Q: What does PBEsol on HSE06 geometries give for Mg substituting for Ga paired with Zn substituting for Ga in GaN (charge 0, spin 1, about Cs symmetry, nucleus: Ga with 4 N at 1.93 to 1.95 Å, 3.76 Å from the atom with the most spin, mean of 2 alike) (remark: probably depends on the cell's size; not a gapped ground state in this method; the isotropic part lacks core polarization)?
A: The isotropic ⁶⁹Ga hyperfine coupling a is -15.7 MHz and the axial ⁶⁹Ga hyperfine coupling b (A∥ = a + 2b) is 0.71 MHz.

Task: estimate the HSE06 result for Ga on Al's site next to a vacancy of Al in theta-Al2O3 [C2/m] (charge -2, spin 1/2, on the Al site with 4 O at a mean 1.77 Å and the Al site with 4 O at a mean 1.77 Å, about C1 symmetry, nucleus: Ga with 4 O at 1.82 to 1.88 Å, part of the defect, 6.04 Å from the atom with the most spin) (remark: the isotropic part lacks core polarization).
Answer: isotropic ⁶⁹Ga hyperfine coupling a -0.01 MHz and axial ⁶⁹Ga hyperfine coupling b (A∥ = a + 2b) 0.07 MHz

Q: What does PBEsol on HSE06 geometries give for B on Mg's site next to Ga on Mg's site in MgO [Fm-3m] (charge +1, spin 1/2, about Cs symmetry, nucleus: Ga with 6 O at 1.96 to 2.13 Å, part of the defect, 3.47 Å from the atom with the most spin) (remark: this charge is never the stable one; the isotropic part lacks core polarization)?
A: The isotropic ⁶⁹Ga hyperfine coupling a is 102 MHz and the axial ⁶⁹Ga hyperfine coupling b (A∥ = a + 2b) is 0.30 MHz.

Task: estimate the DD-PBE0 on HSE06 geometries result for Li substituting for Ga paired with Sn substituting for Ga in monoclinic Ga2O3 (charge +1, spin 1, on the Ga site with 4 O at a mean 1.84 Å and the Ga site with 6 O at a mean 2.00 Å, about Cs symmetry, nucleus: Ga with 4 O at 1.82 to 1.86 Å, 3.31 Å from the atom with the most spin, mean of 2 alike) (remark: the isotropic part lacks core polarization).
Answer: isotropic ⁶⁹Ga hyperfine coupling a -6.79 MHz and axial ⁶⁹Ga hyperfine coupling b (A∥ = a + 2b) 0.27 MHz

Task: estimate the PBEsol on HSE06 geometries result for Mg on Ga's site next to Mg on Ga's site in zinc-blende GaP [F-43m] (charge -1, spin 1/2, about C2v symmetry, nucleus: Ga with 4 P at 2.35 to 2.37 Å, 5.97 Å from the atom with the most spin, mean of 2 alike) (remark: probably depends on the cell's size; rough, as it's sensitive to the k-mesh; the isotropic part lacks core polarization).
Answer: isotropic ⁶⁹Ga hyperfine coupling a -4.71 MHz and axial ⁶⁹Ga hyperfine coupling b (A∥ = a + 2b) 3.53 MHz

Task: estimate the HSE06 result for the N interstitial in ZnGaInO4 [P2/m] (Ga and Zn ordered in rows, charge 0, spin 1/2, about Cs symmetry, nucleus: Ga with 1 N at 1.91 Å and 4 O at 1.93 to 1.94 Å, 1.91 Å from the atom with the most spin) (remark: the isotropic part lacks core polarization).
Answer: isotropic ⁶⁹Ga hyperfine coupling a -114 MHz and axial ⁶⁹Ga hyperfine coupling b (A∥ = a + 2b) 2.37 MHz

Task: estimate the DD-PBE0 on HSE06 geometries result for Ga on Sn's site next to In on Sn's site in rutile SnO2 [P42/mnm] (charge -1, spin 1/2, about Cs symmetry, nucleus: Ga with 6 O at 1.91 to 2.13 Å, part of the defect, 2.13 Å from the atom with the most spin) (remark: the isotropic part lacks core polarization).
Answer: isotropic ⁶⁹Ga hyperfine coupling a -35.5 MHz and axial ⁶⁹Ga hyperfine coupling b (A∥ = a + 2b) 0.23 MHz

Task: estimate the PBEsol on HSE06 geometries result for an As-on-Ga antisite paired with O substituting for As in GaAs (charge 0, spin 1/2, about C3v symmetry, nucleus: Ga with 1 O at 1.98 Å and 3 As at 2.45 to 2.51 Å, 3.82 Å from the atom with the most spin, mean of 3 alike) (remark: this charge is never the stable one; the cell is far too small for this state; the isotropic part lacks core polarization).
Answer: isotropic ⁶⁹Ga hyperfine coupling a 341 MHz and axial ⁶⁹Ga hyperfine coupling b (A∥ = a + 2b) 5.29 MHz

Task: estimate the r²SCAN on HSE06 geometries result for Ag substituting for Zn paired with Ga substituting for Zn in ZnO (charge +1, spin 1/2, about C1 symmetry, nucleus: Ga with 4 O at 1.83 to 1.87 Å, part of the defect, 3.53 Å from the atom with the most spin) (remark: the isotropic part lacks core polarization; in a test radical the isotropic part was over 25% off the all-electron value).
Answer: isotropic ⁶⁹Ga hyperfine coupling a -2.00 MHz and axial ⁶⁹Ga hyperfine coupling b (A∥ = a + 2b) 0.24 MHz